When SnHfSe$_{2}$Te$_{2}$ (P$\bar{3}$m1, #164) (uniaxial strain ∥ [0001]: -2.4%) is calculated with r2SCAN+D3(BJ), the lowest optical phonon at the zone centre (negative if imaginary) is 25.14 cm⁻¹.
When YHfGe (P4/nmm) is calculated with PET-OMAD-S (machine-learned potential), the lowest optical phonon at the zone centre (negative if imaginary) is 104.3 cm⁻¹.